At the r²SCAN+SOC level, PbCd3S4 (Cm) shows a mean electron effective mass of 0.52 m_e.
According to r²SCAN+D3(BJ), a freestanding sheet of rhombohedral Na2ZrCl6 (R-3, No. 148) (3 layers) (remark: doubtful) has a mean electron effective mass of 2.64 m_e.
According to HSE, trigonal SrNi2F6 (P-31m, No. 162) (remark: doubtful) has a mean electron effective mass of 6.30 m_e.
At the GGA-PBEsol level, Pb4SnSTe4 (Cm) (remark: doubtful) shows a mean electron effective mass of 0.12 m_e.
According to r²SCAN, Ga5PAs3Sb (Cm) has a mean electron effective mass of 0.06 m_e.
At the rVV10 level, a freestanding sheet of triclinic CoSb2O3Br2 (P-1, No. 2) (2 layers) (remark: not the ground state; doubtful) shows a mean electron effective mass of 3.31 m_e.
At the GGA-PBEsol level, monoclinic ordered Sc2Te1.5Se1.5 (C2, No. 5) (remark: doubtful) shows a mean electron effective mass of 0.73 m_e.
According to GGA-PBEsol, Al5Sb3Se3 (Pmm2) has a mean electron effective mass of 0.20 m_e.
At the r²SCAN level, monoclinic ordered CuAlSe0.5Te1.5 (Cm, No. 8) shows a mean electron effective mass of 0.18 m_e.
At the r²SCAN level, monoclinic Lu4S5O3 (Cm, No. 8) (remark: doubtful) shows a mean electron effective mass of 1.35 m_e.
According to HISS, a freestanding sheet of monoclinic SnSe (P21/m, No. 11) (1 layer) (remark: doubtful: the cells may differ in a second way, such as a distortion that only some of them made, so their differences needn't come from the stated change) has a mean electron effective mass of 0.12 m_e.
At the rSCAN level, Al2PBi (I-42d) (remark: doubtful) shows a mean electron effective mass of 0.32 m_e.
According to HSE12, monoclinic PbTiO3 (P21/m, No. 11) has a mean electron effective mass of 0.71 m_e.
According to LMBJ, SiSbTe3 (R-3) has a mean electron effective mass of 0.14 m_e.
According to HSEsol, orthorhombic Ba2HgSb2 (Cmc21, No. 36) has a mean electron effective mass of 0.11 m_e.
At the rVV10 level, monoclinic HfTiSnS6 (Cm, No. 8) shows a mean electron effective mass of 0.68 m_e.
At the LDA level, MgTiIrGa (F-43m) shows a mean electron effective mass of 0.89 m_e.
At the rVV10 level, a freestanding sheet of monoclinic ordered BiSbS0.5Te2.5 (P2/m, No. 10) (1 layer) shows a mean electron effective mass of 0.10 m_e.
According to rev-vdW-DF2, a sheet of 2H-WS2 (P63/mmc) (1 layer) has a mean electron effective mass of 0.32 m_e.
At the GGA-PBEsol level, monoclinic La4SeS3O4 (Cm, No. 8) shows a mean electron effective mass of 0.51 m_e.
According to r²SCAN, KTlHgSnTe4 (I222) has a mean electron effective mass of 0.25 m_e.
According to GGA-PBEsol, orthorhombic ordered ZnS0.25Se0.5Te0.25 (Amm2, No. 38) has a mean electron effective mass of 0.10 m_e.
According to r²SCAN, cubic LiTaCoGa (F-43m, No. 216) (remark: doubtful) has a mean electron effective mass of 3.12 m_e.
At the r²SCAN+D3(BJ) level, monoclinic LuSbI6 (C2, No. 5) shows a mean electron effective mass of 1.06 m_e.
At the LDA level, CdHgZnS3 (P21) shows a mean electron effective mass of 0.07 m_e.
At the MS-PBEl level, Rb2TiCl4Br2 (I4/mmm) (remark: doubtful) shows a mean electron effective mass of 2.80 m_e.
According to LDA (VWN), orthorhombic SrPb2Te2Se (Immm, No. 71) has a mean electron effective mass of 0.17 m_e.
According to r²SCAN, BeCd2Hg2S5 (P1) has a mean electron effective mass of 0.15 m_e.
At the GGA-PBEsol level, trigonal ZnGeWO6 (P-31c, No. 163) shows a mean electron effective mass of 1.10 m_e.
According to MS-PBEl, tetragonal Na2RaSnSe4 (I-42m, No. 121) has a mean electron effective mass of 0.30 m_e.
At the GGA-PBEsol level, tetragonal ordered Lu2Sn0.5Ge0.5Te (I-4, No. 82) (remark: doubtful: the gap is so narrow that the bands may be inverted) shows a mean electron effective mass of 0.66 m_e.
At the LDA level, orthorhombic Y2S2Se (Immm, No. 71) shows a mean electron effective mass of 0.39 m_e.